Calculated properties

At the r2SCAN molecular dynamics level, one impact of a neutral 25 eV Ar atom on (0001) surface of α-quartz SiO2 with 9.7 geminal silanols per nm², after 9.7 OH/nm² have been substituted by F (perpendicular incidence, target point 0.1 Å from the highest Si, line 0.91 Å from F lying 1.3 Å above the top and 0.10 Å from Si lying at the top, substrate at 0 K, depth zero at the host's highest atom and negative above it) (remark: one trajectory, not a mean) shows a projectile depth at 63.9 fs of -1.33 Å, a projectile depth at 127.5 fs of -1.94 Å, a projectile depth at 210.1 fs of -2.93 Å, a projectile depth at 251.5 fs of -3.43 Å and a projectile depth at 334.7 fs of -4.47 Å.
According to r2SCAN molecular dynamics, one impact of a neutral 50 eV Ar atom on restructured amorphous Si3N4 with fluorine and NH (off-normal angle 30°, line of incidence missing N at 1.0 Å below the top by 0.63 Å and H at 0.8 Å below the top by 1.27 Å, substrate at 0 K, z measured downward from the highest host atom, z < 0 above) (remark: the slab is thin for this impact; one trajectory, not a mean; a learned potential made the glass) has a projectile depth at 24.2 fs of -0.28 Å, a projectile depth at 28 fs of 0.00 Å, a projectile depth at 51.1 fs of 0.34 Å, a projectile depth at 89.9 fs of -0.16 Å, a projectile depth at 110.1 fs of -0.66 Å and a projectile depth at 146.5 fs of -1.74 Å.